Simulation summary

When Al3InSe4 [Pm-3m] (-0.8% uniaxial strain along [110]) is calculated with PBEsol, the elastic strain energy is 0.177 meV/atom and the tension-positive uniaxial stress is -0.321 GPa. We ran r2SCAN on Ti₂WSi₆ [C222, #21] and found that its ΔE_f is -0.47 eV atom⁻¹. We ran PBEsol on HgZn₃Te₃S [Cm, #8] and found that its polycrystalline shear wave velocity is 1.822 km s⁻¹ and its elastic Debye temperature θ_D is 202.3 K. When Rb2NaLiZn2Se4 [C222] is calculated with PBEsol, the elastic Debye temperature θ_D is 208.0 K. We ran PET-MAD-S 1.6 (machine-learned potential) on ZrReSn2S8 [C2/m] and found that its B_0 is 42 GPa. We ran r²SCAN+rVV10 on BeAl2Te2Se2 [P1] and found that its mean atomic volume is 25.3 Å³ per atom. We ran OFR2 on Ti₂AgCuGa₂ [P-6m2, #187] (pressure: 12 GPa) and found that its mean atomic volume is 13.9 Å³ per atom. We ran PBEsol on Rb₂K₂Na₄SeS₃ [I4mm, #107] and found that its B_0 is 24 GPa. When YInS₂ [R-3m, #166] (in the unit cell of ScInS₂) is calculated with r2SCAN, the wavenumber of the lowest-lying optical phonon at the Brillouin zone centre (negative if imaginary) is 57.70 cm-1. When CuGaCl₄ [I-4, #82] (+1% (001) biaxial strain) is calculated with MACE-MPA-0 (machine-learned potential) (remark: doubtful: it relaxed to a cell whose proportions differ from the given one's by over 8%), the elastic strain energy is 0.120 meV/atom and the average in-plane stress (tensile positive) is 0.065 GPa. When Mg2Cu3P [R-3m] is calculated with PBEsol, the mean atomic volume is 13.8 Å³ per atom. We ran HSE06 on Ga₃AlP₂Sb₂ [P3m1, #156] and found that its B_0 is 66 GPa.